compound; case; theory; remark; result
amorphous InGaZnO4 (cooled at 270 K/ps); "O vacancy (charge +1; the missing O was bonded to 1 In, 1 Ga and 2 Zn; nearest metals Ga at 1.7 Å, In at 2.4 Å, Zn at 2.4 Å, Zn at 2.9 Å and Zn at 3.4 Å)"; HSE06 on r²SCAN geometries; "not checked against measurements; a learned potential made the glass; the structure isn't a minimum in HSE06; this form is never the stable one in HSE06"; "root-mean-square width of the entire electron spin resonance spectrum arising from indium, gallium and hydrogen hyperfine interactions 68.9 mT; standard deviation σ of the entire In, Ga and H hyperfine pattern in ESR after removing the nucleus with the largest contribution 33.8 mT; PR_spin (fraction of cell, ≈170 atoms) 0.041"
a-Ga-Zn-O (cation ratio Ga:Zn = 5:1); "O vacancy (charge +1; the missing O was bonded to 3 Ga; nearest metals Ga at 1.7 Å, Ga at 1.9 Å, Ga at 2.1 Å, Ga at 2.8 Å and Zn at 3.1 Å)"; HSE06 on r²SCAN geometries; "not checked against measurements; a learned potential made the glass; this form is never the stable one in HSE06"; "root-mean-square width of the entire electron spin resonance spectrum arising from indium, gallium and hydrogen hyperfine interactions 74.7 mT; standard deviation σ of the entire In, Ga and H hyperfine pattern in ESR after removing the nucleus with the largest contribution 9.7 mT; PR_spin (fraction of cell, ≈170 atoms) 0.038"
In-Ga-Zn oxide (amorphous, 1:4:1 metal atomic ratio); O vacancy (charge +1); DFT-r2SCAN; "not checked against measurements; a learned potential made the glass; such forms are almost never the stable ones; some sites may ionize in a larger cell"; "standard deviation σ of the entire electron paramagnetic resonance spectrum due to indium, gallium and hydrogen hyperfine splittings, mean of 29 sites 164.8 mT; second-moment width √M2 of the whole EPR spectrum from In, Ga and H hyperfine couplings (lowest of 29 sites) 34.6 mT; SD of the complete ESR hyperfine pattern from In, Ga and H (maximum of 29 sites) 851.9 mT; 1σ spread of ΔB_rms for the full ESR pattern from In, Ga and H hyperfine splittings (29 sites) 192.2 mT"
In-Ga-Zn oxide (amorphous, 1:3:6 metal atomic ratio); "interstitial H (charge 0; as H on metal; nearest metals Zn at 1.7 Å, Zn at 1.7 Å, Zn at 2.8 Å, Zn at 3.0 Å and Zn at 3.1 Å)"; DFT-r2SCAN; "not checked against measurements; a learned potential made the glass; the structure isn't a minimum in HSE06; this form is never the stable one in HSE06"; "root-mean-square width of the entire electron spin resonance spectrum arising from indium, gallium and hydrogen hyperfine interactions 8.0 mT; standard deviation σ of the entire In, Ga and H hyperfine pattern in ESR after removing the nucleus with the largest contribution 2.2 mT; PR_spin (fraction of cell, ≈150 atoms) 0.056"
amorphous In-Ga-Zn oxide (In:Ga:Zn = 1:1:2); "O vacancy holding one H (charge 0; as H on metal; the missing O was bonded to 1 Ga and 3 Zn; nearest metals Zn at 1.8 Å, Ga at 1.8 Å, Zn at 2.9 Å, Zn at 3.4 Å and Zn at 3.4 Å)"; LAK on r²SCAN geometries; "not checked against measurements; a learned potential made the glass; this form is never the stable one in HSE06"; "root-mean-square width of the entire electron spin resonance spectrum arising from indium, gallium and hydrogen hyperfine interactions 37.4 mT; standard deviation σ of the entire In, Ga and H hyperfine pattern in ESR after removing the nucleus with the largest contribution 6.2 mT; PR_spin (fraction of cell, ≈160 atoms) 0.048"
a-Ga-Zn-O (cation ratio Ga:Zn = 1:1); "O vacancy (charge +1; the missing O was bonded to 2 Ga and 1 Zn; nearest metals Ga at 1.6 Å, Ga at 1.8 Å, Zn at 2.5 Å, Ga at 3.0 Å and Zn at 3.3 Å)"; LAK on r²SCAN geometries; "not checked against measurements; a learned potential made the glass; this form is never the stable one in HSE06"; "root-mean-square width of the entire electron spin resonance spectrum arising from indium, gallium and hydrogen hyperfine interactions 87.9 mT; standard deviation σ of the entire In, Ga and H hyperfine pattern in ESR after removing the nucleus with the largest contribution 14.9 mT; PR_spin (fraction of cell, ≈160 atoms) 0.041"
In-Ga-Zn oxide (amorphous, 5:1:6 metal atomic ratio); "interstitial H (charge 0; as H on metal; nearest metals Zn at 1.8 Å, Zn at 1.9 Å, In at 2.1 Å, Zn at 2.1 Å and In at 3.2 Å)"; LAK on r²SCAN geometries; "not checked against measurements; a learned potential made the glass; the structure isn't a minimum in HSE06; this form is never the stable one in HSE06"; "root-mean-square width of the entire electron spin resonance spectrum arising from indium, gallium and hydrogen hyperfine interactions 17.0 mT; standard deviation σ of the entire In, Ga and H hyperfine pattern in ESR after removing the nucleus with the largest contribution 12.0 mT; PR_spin (fraction of cell, ≈160 atoms) 0.051"
amorphous Ga2O3; "O vacancy holding two H (charge +1; as one H on metal and a hydroxyl; the missing O was bonded to 3 Ga; nearest metals Ga at 1.9 Å, Ga at 1.9 Å, Ga at 2.5 Å, Ga at 3.3 Å and Ga at 3.5 Å)"; LAK on r²SCAN geometries; "not checked against measurements; a learned potential made the glass; this form is never the stable one in HSE06"; "root-mean-square width of the entire electron spin resonance spectrum arising from indium, gallium and hydrogen hyperfine interactions 156.1 mT; standard deviation σ of the entire In, Ga and H hyperfine pattern in ESR after removing the nucleus with the largest contribution 8.3 mT; PR_spin (fraction of cell, ≈180 atoms) 0.024"
a-In-Ga-O (cation ratio In:Ga = 1:1); "O vacancy holding two H (charge +1; as H2; the missing O was bonded to 3 Ga; nearest metals Ga at 1.8 Å, Ga at 2.2 Å, Ga at 2.3 Å, Ga at 3.3 Å and In at 3.4 Å)"; DFT-r2SCAN; "not checked against measurements; a learned potential made the glass; it may ionize in a larger cell; this form is never the stable one in HSE06"; "root-mean-square width of the entire electron spin resonance spectrum arising from indium, gallium and hydrogen hyperfine interactions 142.6 mT; standard deviation σ of the entire In, Ga and H hyperfine pattern in ESR after removing the nucleus with the largest contribution 59.2 mT; PR_spin (fraction of cell, ≈180 atoms) 0.059"
a-Ga-Zn-O (cation ratio Ga:Zn = 2:1); "O vacancy (charge +1; the missing O was bonded to 3 Ga; nearest metals Ga at 1.8 Å, Ga at 1.8 Å, Ga at 2.6 Å, Ga at 3.5 Å and Ga at 3.5 Å)"; LAK on r²SCAN geometries; "not checked against measurements; a learned potential made the glass; this form is never the stable one in HSE06"; "root-mean-square width of the entire electron spin resonance spectrum arising from indium, gallium and hydrogen hyperfine interactions 98.2 mT; standard deviation σ of the entire In, Ga and H hyperfine pattern in ESR after removing the nucleus with the largest contribution 9.2 mT; PR_spin (fraction of cell, ≈170 atoms) 0.033"
amorphous In-Zn oxide (In:Zn = 1:5); "O vacancy (charge +1; the missing O was bonded to 3 In; nearest metals In at 1.9 Å, In at 2.2 Å, In at 2.9 Å, Zn at 3.1 Å and Zn at 3.2 Å)"; LAK on r²SCAN geometries; "not checked against measurements; a learned potential made the glass; it may ionize in a larger cell; this form is never the stable one in HSE06"; "root-mean-square width of the entire electron spin resonance spectrum arising from indium, gallium and hydrogen hyperfine interactions 213.3 mT; standard deviation σ of the entire In, Ga and H hyperfine pattern in ESR after removing the nucleus with the largest contribution 103.1 mT; PR_spin (fraction of cell, ≈150 atoms) 0.071"
amorphous In-Ga-Zn oxide (In:Ga:Zn = 1:3:2); "O vacancy (charge +1; the missing O was bonded to 1 In, 1 Ga and 1 Zn; nearest metals Ga at 1.7 Å, Zn at 2.0 Å, In at 2.5 Å, Ga at 3.1 Å and In at 3.5 Å)"; HSE06 on r²SCAN geometries; "not checked against measurements; a learned potential made the glass; this form is never the stable one in HSE06"; "root-mean-square width of the entire electron spin resonance spectrum arising from indium, gallium and hydrogen hyperfine interactions 61.5 mT; standard deviation σ of the entire In, Ga and H hyperfine pattern in ESR after removing the nucleus with the largest contribution 5.0 mT; PR_spin (fraction of cell, ≈170 atoms) 0.038"
In-Ga-Zn oxide (amorphous, 1:2:1 metal atomic ratio); "interstitial H (charge 0; as H on metal; nearest metals Zn at 1.7 Å, Zn at 2.6 Å, Ga at 2.9 Å, Ga at 3.2 Å and Zn at 3.3 Å)"; LAK on r²SCAN geometries; "not checked against measurements; a learned potential made the glass; the structure isn't a minimum in HSE06; this form is never the stable one in HSE06"; "root-mean-square width of the entire electron spin resonance spectrum arising from indium, gallium and hydrogen hyperfine interactions 17.0 mT; standard deviation σ of the entire In, Ga and H hyperfine pattern in ESR after removing the nucleus with the largest contribution 2.9 mT; PR_spin (fraction of cell, ≈170 atoms) 0.026"
a-Ga-Zn-O (cation ratio Ga:Zn = 1:5); "O vacancy (charge +1; the missing O was bonded to 4 Zn; nearest metals Zn at 1.6 Å, Zn at 2.1 Å, Zn at 2.7 Å, Zn at 2.7 Å and Ga at 3.2 Å)"; LAK on r²SCAN geometries; "not checked against measurements; a learned potential made the glass; this form is never the stable one in HSE06"; "root-mean-square width of the entire electron spin resonance spectrum arising from indium, gallium and hydrogen hyperfine interactions 1.2 mT; standard deviation σ of the entire In, Ga and H hyperfine pattern in ESR after removing the nucleus with the largest contribution 0.6 mT; PR_spin (fraction of cell, ≈150 atoms) 0.060"